Calculated properties

At the DFT-r2SCAN level, Cr1 Ta2 W1 [P4/mmm] shows a reflectance at a wavelength of 450 nm of 51 %, a reflectance at a wavelength of 550 nm of 50 %, a reflectance at a wavelength of 633 nm of 52 % and a reflectance at a wavelength of 650 nm of 53 %.

At the DFT-r2SCAN level, Ba2 Pd4 Si3 [Cmce] shows a reflectance at a wavelength of 450 nm of 45 %, a reflectance at a wavelength of 550 nm of 50 %, a reflectance at a wavelength of 633 nm of 53 % and a reflectance at a wavelength of 650 nm of 52 %.

At the DFT-r2SCAN level, As2 Li1 Na2 [C2/m] shows a reflectance at a wavelength of 450 nm of 19 %, a reflectance at a wavelength of 550 nm of 24 %, a reflectance at a wavelength of 633 nm of 17 % and a reflectance at a wavelength of 650 nm of 16 %.

According to DFT-r2SCAN, Al1 Fe2 Mn1 [F-43m] has a reflectance at a wavelength of 450 nm of 45 %, a reflectance at a wavelength of 550 nm of 50 %, a reflectance at a wavelength of 633 nm of 52 % and a reflectance at a wavelength of 650 nm of 52 %.